Calculations on Ba2ZnIn in P4/mmm with r2SCAN yield a density of electronic states g(E) within roughly 0.2 eV on either side of the Fermi level of 0.726 states/eV per atom, a Fermi velocity averaged over the Fermi surface of 3.931 10⁵ m/s, an unscreened plasma energy averaged over polarisation directions of 3.364 eV, an ab-plane unscreened plasma frequency of 2.840 eV, a free-carrier plasma energy in the c direction of 4.222 eV and an orientation-averaged ρλ product of 23.24 10⁻¹⁶ Ω m².

Calculations on NbSn2 in I4/mcm with r2SCAN yield a density of electronic states g(E) within roughly 0.2 eV on either side of the Fermi level of 0.580 states/eV per atom, an unscreened plasma energy averaged over polarisation directions of 4.970 eV, an ab-plane unscreened plasma frequency of 4.867 eV, a free-carrier plasma energy in the c direction of 5.171 eV, an orientation-averaged ρλ product of 12.35 10⁻¹⁶ Ω m² and an in-plane ρλ product of 12.52 10⁻¹⁶ Ω m².

Calculations on TiNbNi2Zn2 in P-3m1 with PBEsol yield a density of electronic states g(E) within roughly 0.2 eV on either side of the Fermi level of 0.430 states/eV per atom, a Voigt–Reuss–Hill shear modulus of 78.44 GPa, a VRH-averaged elastic modulus E of 204.2 GPa, a C11 of 307.3 GPa, a C12 of 127.5 GPa and a C13 of 89.82 GPa.

With HSE06, we obtain for HfMo2Si2C5 in R3m (remark: doubtful: the average over energy may be far from the value at the Fermi level itself, and can even change the other way) a density of electronic states g(E) within roughly 0.2 eV on either side of the Fermi level of 0.252 states/eV per atom.